HfZrO4 [Pc], Cr on Hf's site, polar orthorhombic phase, Hf and Zr in alternate (001) planes, charge +1, spin 1/2, about C1 symmetry, nucleus: Zr with 7 O at 2.03 to 2.30 Å, 3.33 Å from the atom with the most spin by hybrid DFT (HSE06) (remark: hardly checked against measurements for such a metal; may be spin-contaminated; the isotropic part is numerically unsure by about 3 MHz; the isotropic part lacks core polarization) → ⁹¹Zr principal hyperfine coupling constant of smallest magnitude -11.2 MHz, intermediate-magnitude principal value of the ⁹¹Zr hyperfine tensor -11.8 MHz, A(⁹¹Zr) principal value (largest in magnitude) -15.5 MHz
baddeleyite (ZrO2), Si_Zr–C_O center, charge +3, spin 1/2, on the O site with 3 Zr at a mean 2.09 Å, about C1 symmetry, nucleus: Zr with 7 O at 2.03 to 2.35 Å, 3.37 Å from the atom with the most spin by hybrid DFT (HSE06) (remark: the isotropic part is numerically unsure by about 3 MHz; the isotropic part lacks core polarization) → ⁹¹Zr principal hyperfine coupling constant of smallest magnitude -4.52 MHz, intermediate-magnitude principal value of the ⁹¹Zr hyperfine tensor -4.74 MHz, A(⁹¹Zr) principal value (largest in magnitude) -7.79 MHz
monoclinic HfO2 [P21/c], Nb on Hf's site next to Zr on Hf's site, charge -1, spin 1, about C1 symmetry, nucleus: Zr with 7 O at 1.99 to 2.28 Å, part of the defect, 3.92 Å from the atom with the most spin by hybrid DFT (HSE06) (remark: hardly checked against measurements for such a metal; the isotropic part is numerically unsure by about 3 MHz; the isotropic part lacks core polarization) → ⁹¹Zr principal hyperfine coupling constant of smallest magnitude 0.96 MHz, intermediate-magnitude principal value of the ⁹¹Zr hyperfine tensor 1.18 MHz, A(⁹¹Zr) principal value (largest in magnitude) 2.25 MHz